1. monoclinic HfO2 (P21/c), Ir on Hf's site, net spin 3 μB at charge +2 and 2 μB at charge +1, in a metastable form at charge +1: hybrid DFT (HSE06) (remark: the spin is unsure; the host also self-traps holes; such energies were too low in their lab check) vertical photoluminescence energy for hole capture at charge +1 0.13 eV, E_abs for hole photoemission to the valence band from q = +2 (vertical) 1.75 eV
2. monoclinic ZrO2 (P21/c), Te on O's site, on the O site with 3 Zr neighbours at a mean 2.09 Å, net spin 1 μB at charge +3 and 0 μB at charge +2, in a metastable form at charge +3: hybrid DFT (HSE06) (remark: it has rearranged away from the named sites; one charge is never the lowest (negative U); such energies were too low in their lab check) vertical photoluminescence energy for electron capture at charge +3 2.34 eV, vertical photoionization energy for electron emission from charge state +2 4.21 eV
3. diamond cubic Si (Fd-3m), vacancy of Si next to interstitial Li, net spin 2 μB at charge +1 and 3 μB at charge 0: DFT (r2SCAN) (remark: the spin is unsure; such energies were too low in their lab check) vertical photoluminescence energy for electron capture at charge +1 0.63 eV, E_abs for hole photoemission to the valence band from q = +1 (vertical) 0.15 eV
4. β-trisilicon tetranitride, Si interstitial, N↑ − N↓ equivalent to 0 μB at q = 0 and 1 μB at q = -1: HISS (remark: the spin is unsure; a lower electronic state was found; such values missed their lab check) vertical photoluminescence energy for electron capture at charge 0 0.39 eV, vertical photoionization energy for electron emission from charge state -1 3.34 eV, vertical photoluminescence energy for hole capture at charge -1 3.28 eV, E_abs for hole photoemission to the valence band from q = 0 (vertical) 6.24 eV
5. wurtzite GaN (P63mc), B on Ga's site next to a vacancy of Ga, net spin 2 μB at charge -1 and 1 μB at charge -2: hybrid DFT (HSE06) (remark: such energies were too low in their lab check) vertical photoluminescence energy for electron capture at charge -1 0.76 eV, vertical photoionization energy for electron emission from charge state -2 1.91 eV, vertical photoluminescence energy for hole capture at charge -2 1.30 eV, E_abs for hole photoemission to the valence band from q = -1 (vertical) 2.45 eV
6. 4H-carborundum, N in an interstitial position, N↑ − N↓ equivalent to 0 μB at q = +1 and 1 μB at q = 0: HISS (remark: such values missed their lab check) vertical photoluminescence energy for electron capture at charge +1 2.02 eV, vertical photoionization energy for electron emission from charge state 0 3.07 eV, vertical photoluminescence energy for hole capture at charge 0 0.62 eV, E_abs for hole photoemission to the valence band from q = +1 (vertical) 1.66 eV